* NbCl₅ on β-Si₃N₄(0001) with surface coverages of 6.0 NH₂/nm² and 6.0 NH/nm², molecular adsorption, coverage 0.67 nm⁻²: r2SCAN+rVV10 shortest Nb-N bond length between adsorbate and surface 2.34 Å, min. d(H···Cl), H-bond with surface N-H as the donor 2.38 Å, largest change in Nb–Cl bond distance upon adsorption 0.076 Å
* NbCl₅/TiN(100) adsorption system with a bare substrate, molecular adsorption, coverage 0.86 nm⁻²: vdW-DF2 shortest Nb-N bond length between adsorbate and surface 2.23 Å